Computed values

D8m pentatungsten trisilicide by r2SCAN meta-GGA => compression modulus 288 GPa